First-principles data

Q: What does PET-OMat-S (machine-learned potential) give for the V_{Te} (q = 0) defect (next to 3 Ge and 3 Sc) in a sheet of BiGeScTe4 (28-atom cell, μ_i = μ_i(pure element))?
A: The defect formation energy is 2.31 eV.

Task: estimate the GGA-PBEsol result for the V_{S} (q = 0) defect in ordered ZnS0.5Te0.5 (R3m) (28-atom cell, μ_i = μ_i(pure element)).
Answer: defect formation energy 3.28 eV